Computed values

crystal, system, method, remark, net per-cycle Pt growth at 300 °C [atoms/nm²]
"thermal ALD of Pt on Pt(111) from Pt(CH3)3Cp, then O2, then CH3OH", "doses: 10 Pa for 2 s then 100 Pa for 10 s then 100 Pa for 10 s, with 5 s purges", a mean-field microkinetic model on r2SCAN+rVV10//rev-vdW-DF2 (worse than guessing on published processes), "this model missed its lab check; depends on steps whose barriers are unknown; the precursor already loosens a ligand as it lands; the model has no sink for the precursor's carbon, so any that stays limits growth; self-limited growth, with solid C favoured", 1.1